Calculated properties

* GdTh2Fe9 (R3m): PBEsol+U (remark: doubtful: it includes the strain energy of another functional's geometry) mixing energy relative to ThFe3 and GdFe3 in the R-3m structure -1.938 meV atom⁻¹